Simulation summary

Calculations on the (100) surface of ScRuPtSn (I-4m2) (6.4 Å film) with DFT (PBEsol) yield a work function of 4.12 eV. With HSE12, we obtain for RhCu(001) surface (I4_1/amd, no. 141) (film 11.1 angstroms in thickness) a work function of 4.86 eV. Calculations on CaZnSn(110) surface (F-43m, no. 216) (film 11.7 angstroms in thickness) with optB88-vdW yield a work function of 3.76 eV. Calculations on TiTa(001) surface (P4/nmm, no. 129) (film 12.9 angstroms in thickness) with vdW-DF3-opt1 yield a work function of 3.53 eV. Calculations on a film, in (100) orientation, of MnCo4Ni4 (approximately 11 Å thick, indexed in the ordered unit cell, with Fe on the outermost Ni sites) with DFT (PBEsol) yield a work function of 4.20 eV. With DFT (PBEsol), we obtain for Rh2Sn(001) surface (Pnma, no. 62) (film 4.0 angstroms in thickness) a work function of 4.64 eV. Calculations on Mg4La3(101) surface (I4/mmm, no. 139) (film 10.3 angstroms in thickness) with r2SCAN-L yield a work function of 3.19 eV. With DFT (PBEsol), we obtain for the (11-20) surface of LaInAl (P-6m2) (9.5 Å film) a work function of 3.90 eV.